Calculated properties

Crystal	Case	Method	Remark	Result
gaseous GeMe(vinyl)	name: methyl(vinyl)germanium	binary-encounter-Bethe (BEB) theory on G0W0 levels//ωB97X-D3(BJ)	not checked against measurements	electron ionization (EI) cross-section peak energy 64 eV
interstitially incorporated Ir in amorphous AlN	mean over the most stable site of each cell	r²SCAN+rVV10 on r²SCAN geometries	not checked against measurements; a learned potential made the glass; charge or spin leaves the guest in some cells; inside a band	trap level E_t − E_v (2+/3+) -0.16 eV
Zn2SnO4 (P4122), with 6.25% of Zn replaced by Mo (1.5 × 10^21 cm^-3)	neutral dopant in a periodic supercell, site coordinated by 6 O, undoped r2SCAN lattice parameters, without SOC	TASK on r²SCAN geometries	not checked against measurements	magnetic moment per impurity atom 3.04 Bohr magnetons; Mo magnetic moment 2.63 Bohr magnetons; local magnetic moment on the neighbors of Mo -0.01 Bohr magnetons
amorphous In-Ga-Zn oxide (In:Ga:Zn = 2:1:3)	O atom (bonded to 2 In and 2 Zn; 2.78 Å from the defect) at an O vacancy holding two H (charge 0; as two H on metals; the missing O was bonded to 4 In; nearest metals In at 2.2 Å, In at 2.3 Å, In at 2.4 Å, In at 2.8 Å and Zn at 3.0 Å)	r2SCAN	not checked against measurements; a learned potential made the glass; with the core hole its sign may differ	O 1s XPS binding energy shift (initial-state approximation) referenced to the mean of all O sites in the defect-free film -0.11 eV; O 1s binding energy shift in the initial-state approximation, relative to the same atom without the defect 0.17 eV
clean AlN(10-10)	reaction Ga(C2H5)3(g) → Ga(C2H5)2* + C2H5* (dissociative adsorption; Ga(C2H5)2 goes to the N atom and C2H5 to the Al atom) at two top atoms that face each other across a trough (bare Al and bare N), 1.23 nm² cell	r²SCAN+rVV10	this method missed its lab check on barriers; a higher saddle may lie on the way	activation energy from the adsorbed state 0.58 eV; ΔE‡ measured from the infinitely separated reactants -2.07 eV; ΔE‡_rev 0.30 eV
the transition state of the gas-phase oxidative addition Rh(EtCp) + CH3CH2I → Rh(C2H5)(EtCp)I	triplet path	ωB97X-D3(BJ)	-	magnitude of ν_imag 227 cm⁻¹; length of the additional Rh-H bond between the two reactants 1.95 Å; bond order (Mayer) of the additional Rh···H bonding interaction between the reactants 0.14; Hirshfeld partial charge summed over the first reactant's atoms -0.07 e; net spin population (α − β) on the first reactant moiety 1.67
In2O3 in the amorphous state	O atom (bonded to 4 In; 3.65 Å from the defect) (the higher in coupling of 2 such) at interstitial H (charge -1; as a hydroxyl; nearest metals In at 2.5 Å, In at 2.6 Å, In at 2.6 Å, In at 2.7 Å and In at 3.0 Å)	LAK on r²SCAN geometries	such values missed their lab check; a learned potential made the glass; it may ionize in a larger cell; metals trap two of the electrons, and in HSE06 such forms are almost never as stable as charge +1; includes a lasting rearrangement of the glass	¹⁷O NMR quadrupolar coupling parameter C_Q 1.64 MHz
the aqueous cleavage of the Si-N bond of Si(OH)3-N(CH3)SiH3 (a cluster model of SiCN) by acid hydrolysis with H3O⁺	3 further explicit waters, etchant at 1 mol/L, associative path	ωB97M-V/SMD//B3LYP-D4	this method missed its lab check; ωB97M-V's Si-N barriers are far below those from measured etch rates	activation free energy at 25 °C (largest rise from the reactants or any earlier minimum) 32.2 kJ/mol; log10 of the pseudo-first-order Eyring rate constant per bond in s⁻¹ at 25 °C and 1 mol/L etchant 7.2; log_10 of the per-bond second-order Eyring rate constant (M⁻¹ s⁻¹) at 25 °C in the dilute limit 7.2
NH2NH adsorbed on CH2CHCH2-precovered Ir(111) with 2.9 CH2CHCH2 per nm²	in-plane cell area 1.03 nm²	optB88-vdW//rev-vdW-DF2	the same calculation in rev-vdW-DF2 missed its lab check on clean surfaces; the layer rearranges into a higher form than its reference, and a lower one may exist	ΔE_form (ref. NH3(g) and H2(g)) 1.01 eV; adsorption energy difference from the bare surface (positive if weaker) 0.61 eV
interstitial H in amorphous In-Ga-Zn oxide (In:Ga:Zn = 1:4:1)	174-atom sample no. 5, Fermi level at the conduction band minimum, against ½H2	DD-PBE0	a learned potential made the glass; not checked against measurements	formation energy at the energetically preferred site for a hydroxyl beside a pair of trapped electrons, net charge -1 -0.38 eV
amorphous Hf2Si2O5N2	reaction Hf-N + H2 → Hf-H + H-N of one molecule with one Hf-N bond, at one 2.01 Å bond picked for a low transition state, with the attacked Hf bonded to 3 O and 2 N, and the leaving N to 4 Hf at angles of 96°, 103° and 151° to the bond	transition-state theory on r²SCAN+rVV10	not checked against measurements; a learned potential made the glass; the attacked bond doesn't fully break; no tunnelling or back reaction	log10 of the pre-exponential factor in s⁻¹ at 25 °C, including the zero-point contribution 13.3; log10 of the pre-exponential factor in s⁻¹ at 400 °C, including the zero-point contribution 12.8; log10 of the pre-exponential factor in s⁻¹ at 900 °C, including the zero-point contribution 12.5
(0001)-oriented 4H-SiC in which every outermost silicon atom carries one hydrogen atom	etch step (*C)3Si• + ClF3(g) → (*C)3SiF + ClF2(g) (the dangling bond taking F from ClF3), simulation cell of 0.98 nm²	HSE06-D3(BJ)//r²SCAN+rVV10 with a ωB97M-V cluster correction	not checked against measurements; a structure isn't fully relaxed; on the hexagonally stacked one of this polytype's two terraces	energy of reaction for infinitely separated reactants and products -4.72 eV